We ran PBEsol on the band of the rock of CH3 bonded to N (mixed with the antisymmetric deformation of CH3 bonded to N; the highest in wavenumber of 3 such; one mode per cell) at the reacting site after the step O-H* + Mo(NtBu)2(NMe2)2 → O-Mo(NtBu)2(NMe2)* + HNMe2 on α-cristobalite SiO₂(101) slab bearing 4.9 single silanols (≡Si-OH) per square nanometer of surface (1.6 nm² cell) (remark: such values missed their lab check in r2SCAN+rVV10; the product may have lower forms) and found that its harmonic vibrational frequency is 1230 cm^-1. When the band of the Si-H stretch of SiH2 bonded to Ge and Si (one mode per cell) at the reacting site after the step Si2H6(g) → Si2H5* + H* (at the two atoms of one dimer (bare Si and bare Ge)) on clean Si(001)-2×1 (2.4 nm² cell) is calculated with r²SCAN+rVV10 (remark: the product may have lower forms), the harmonic vibrational frequency is 2180 cm^-1, the fundamental frequency in the Morse oscillator model is 2101 cm^-1 and the harmonic wavenumber ν̃ of the deuterated analogue (D instead of H) is 1561 cm^-1. When the Ge–Si complex (Ge_Si–Si_N) in beta-Si₃N₄ (charge +3, Cs symmetry, local vibrational mode: the highest of 4, mainly a stretch of N-Si) is calculated with RPBE at r²SCAN's lattice (remark: may lie within the host's longitudinal optical band), the harmonic frequency is 1130 cm^-1. We ran HSE06 at r²SCAN's lattice on the Sn–O complex (Sn_Hf–Oᵢ) in m-HfO₂ (charge 0, at a 3-fold site of O, C1 symmetry, local vibrational mode: the only one, mainly a stretch of O-O) (remark: its lab check passed, but had no case like this) and found that its harmonic frequency is 994 cm^-1.